A Zn atom (neighbours O at 1.96, 1.97, 2.06 and 2.31 Å; H at 1.73 Å; nearest metal Zn at 2.67 Å; 1.73 Å from the defect) at interstitial H (charge 0; as H on metal; nearest metals Zn at 1.7 Å, Zn at 1.7 Å, Zn at 2.6 Å, Zn at 2.8 Å and Zn at 2.9 Å) in a-In-Zn-O (cation ratio In:Zn = 1:5) was studied in DFT-r2SCAN (remark: a learned potential made the glass; the isotropic part lacks core polarization; this form is never the stable one in HSE06), where its isotropic part of the ⁶⁷Zn hyperfine interaction equals -29.9 MHz, its ⁶⁷Zn hyperfine tensor eigenvalue closest to zero equals -14.8 MHz, its principal value of A(⁶⁷Zn) with the second-largest magnitude equals -33.8 MHz and its principal ⁶⁷Zn hyperfine coupling constant of largest magnitude equals -41.1 MHz.
A Zn atom (neighbours O at 1.88, 1.99 and 2.02 Å; nearest metal Ga at 2.84 Å; 1.96 Å from the defect) at an O vacancy (charge +1; the missing O was bonded to 1 Ga and 3 Zn; nearest metals Ga at 1.6 Å, Zn at 2.0 Å, Zn at 2.7 Å, Zn at 2.8 Å and Ga at 3.6 Å) in amorphous InGaZnO4 was studied in DFT-r2SCAN (remark: not checked against measurements; a learned potential made the glass; the isotropic part lacks core polarization; this form is never the stable one in HSE06), where its isotropic part of the ⁶⁷Zn hyperfine interaction equals 38.2 MHz, its ⁶⁷Zn hyperfine tensor eigenvalue closest to zero equals 28.5 MHz, its principal value of A(⁶⁷Zn) with the second-largest magnitude equals 33.2 MHz and its principal ⁶⁷Zn hyperfine coupling constant of largest magnitude equals 53.0 MHz.